Simulation summary

regular Si–O bond near the SiO2/4H-SiC interface on the polar faces, model 4, 1.4 Å into the amorphous SiO2 from interface 1, the Si face, (0001), of 4H-SiC against SiO2, total charge 0, reaction: Si-O + H2O → Si-OH + H-O
functional: HISS + transition-state theory with a kT/h prefactor
remark: one path at one site in one model; not checked against measurements
log10 of the ZPE-corrected forward rate constant in s⁻¹ at 125 °C: -5.7
log10 of the ZPE-corrected forward rate constant in s⁻¹ at 400 °C: 2.1
log10 of the ZPE-corrected reverse rate constant in s⁻¹ at 125 °C: 5.2
log10 of the ZPE-corrected reverse rate constant in s⁻¹ at 400 °C: 8.6

a regular Si-N bond near the interface of nitrided SiO2 on Si(001), 1.5 Å into the amorphous SiO2 from interface 1, total charge 0, reaction: Si-N + HCl → Si-Cl + H-N
functional: HSE06 + transition-state theory with a kT/h prefactor
remark: one path at one site in one model; may include a change elsewhere in the stack; not checked against measurements
log10 of the ZPE-corrected forward rate constant in s⁻¹ at 125 °C: -21.9
log10 of the ZPE-corrected forward rate constant in s⁻¹ at 400 °C: -7.5
log10 of the ZPE-corrected reverse rate constant in s⁻¹ at 125 °C: -15.1
log10 of the ZPE-corrected reverse rate constant in s⁻¹ at 400 °C: -3.4